TiW2Re (Immm), (103) surface; DFT (r2SCAN); surface formation energy 3.59 J/m^2
Pd8Au2Tl (C2/m), (51-1) face; DFT (r2SCAN); surface formation energy 1.29 J/m^2
Tl2CdBr2Cl2 (I4/mmm), (112) surface; r2SCAN+rVV10; surface formation energy 0.27 J/m^2
hexagonal tantalum disilicide, (20-21) face; DFT (r2SCAN); surface formation energy 2.32 J/m^2
Ta11PdSi24 (C2), (111) face; DFT (r2SCAN); surface formation energy 1.86 J/m^2
ZrTi4N6 (Cmcm), (130) surface; DFT (r2SCAN); surface formation energy 1.61 J/m^2
BeZn7In8P8S8 (P1), (010) face; DFT (r2SCAN); surface formation energy 0.72 J/m^2
KNaTeO3 (P-3), (0001) face; DFT (r2SCAN) (remark: may be polar); surface formation energy 0.55 J/m^2
BaMg6Ag4 (P-6m2), (11-20) surface; DFT (r2SCAN); surface formation energy 0.74 J/m^2
stannite Cu2HgSnSe4, (112) face; DFT (r2SCAN); surface formation energy 0.38 J/m^2
SrCaCrNbO6 (Pc), (11-3) face; DFT (PBEsol); surface formation energy 1.38 J/m^2
HfNi12Ga3 (Im-3m), (211) surface; DFT (r2SCAN); surface formation energy 2.25 J/m^2
Ti2NbGa (Cmcm), (110) surface; DFT (r2SCAN); surface formation energy 1.97 J/m^2
La7Ti8VSb8O48 (P312), (10-10) face; DFT (r2SCAN) (remark: may be polar); surface formation energy 1.23 J/m^2
lanthanum zinc titanate (La2ZnTiO6) (P21/c), (10-1) face; DFT (r2SCAN); surface formation energy 1.21 J/m^2
ScInS2 (P63/mmc), (0001) face; DFT (r2SCAN) (remark: may be polar); surface formation energy 0.58 J/m^2